Calculated properties

Pca2₁ HfO2 with Y on 6.25% and Ta on 6.25% of the cation sites, clamped to the polar phase's (001) plane at -2% biaxial strain, in its own lowest orientation, one quasi-random Hf28Y2Ta2O64 cell / r2SCAN+rVV10 / effective coordination number of Y 6.8 / mean bond length of Y 2.254 Å / effective coordination number of Hf 6.7 / mean bond length of Hf 2.130 Å / effective coordination number of Ta 6.6 / mean bond length of Ta 2.044 Å